First-principles data

TiMoReS6 (space group No. 8) / rVV10 / density of states within about 0.2 eV of the Fermi energy 0.203 states/eV per atom / shear modulus (VRH average) 32.39 GPa / Hill Young's modulus E_H 81.17 GPa / Hill-averaged Poisson ratio 0.253
NbZr2 (space group No. 191), lattice fixed to that of HfZr2 / SOGGA / density of states within about 0.2 eV of the Fermi energy 1.366 states/eV per atom / avg. Fermi velocity v_F 3.221 10⁵ m/s
SrRhGa (space group No. 129), (001) plane strained biaxially by -1.5% / AM05 / density of states within about 0.2 eV of the Fermi energy 0.358 states/eV per atom / strain energy 4.085 meV atom⁻¹ / average in-plane stress (σ_xx + σ_yy)/2 (tensile > 0) -1.752 GPa
FePt2 (space group No. 71) / PBEsol+SOC / density of states within about 0.2 eV of the Fermi energy 0.881 states/eV per atom / max. atomic spin moment m_s 2.987 μ_B / maximum absolute m_orb over all atomic sites 0.078 μ_B